| compound | case | theory | remark | result |
|---|---|---|---|---|
| Hf2Si2O5N2 glass | reaction Si-N + H2 → Si-H + H-N of one molecule with one Si-N bond, at one 1.68 Å bond picked for a low transition state, with the attacked Si bonded to 2 O and 2 N, and the leaving N to 2 Si and 1 Hf at angles of 121° and 128° to the bond | transition-state theory on r2SCAN+rVV10 | not checked against measurements; a learned potential made the glass; other bonds change too; the search is unsure in glasses with a metal; includes the molecule's move from another atom, where it may react more easily; the attacked bond doesn't fully break; no tunnelling or back reaction | log10 of the first-order rate constant in s⁻¹ at 400 °C for a molecule adjacent to the bond 3.8; log10 of the first-order rate constant in s⁻¹ at 900 °C for a molecule adjacent to the bond 7.4 |
| B diffusing inward at the Si-terminated MnP-type RhSi(011) surface | cell axes with b < a < c, 1.3 B/nm², from the most stable site within the top 2.15 Å to the most stable site 2.15–4.3 Å below the surface | BEEF-vdW + harmonic transition-state theory on rescaled rev-vdW-DF2 geometries and vibrations | not checked against measurements; metastable, as a structure with a displaced host atom lies lower | decimal logarithm of the rate constant k in reciprocal seconds at 200 °C -1.6; decimal logarithm of the rate constant k in reciprocal seconds at 300 °C 0.9; decimal logarithm of the rate constant k in reciprocal seconds at 400 °C 2.7 |